DFT results

[vdW-DF] Pb2SnZn3Co6 (Immm) (remark: doubtful: it includes the strain energy of another functional's geometry): mixing energy relative to Co2ZnSn and Co2ZnPb in the Fm-3m structure = 1.406 meV per atom